{"compound": "YAg8", "space_group": "I4/mmm", "system": "slab: large", "method": "DFT-r2SCAN", "adsorption energy of H2O relative to that of NH3 at the r²SCAN level [eV]": 0.153}